DFT results

A tin–zinc defect pair (Sn_In–Zn_In) in c-In2O3 (charge +1, spin 1/2, on the In site with 6 O at a mean 2.19 Å and the In site with 6 O at a mean 2.19 Å, about C1 symmetry, nucleus: In with 6 O at 2.12 to 2.26 Å, 2.26 Å from the atom with the most spin) was studied in PBEsol on HSE06 geometries (remark: a lower, rearranged state exists; the isotropic part lacks core polarization), where its ¹¹⁵In isotropic hyperfine constant equals -58.0 MHz and its b(¹¹⁵In) (A∥ = a + 2b) equals -1.88 MHz.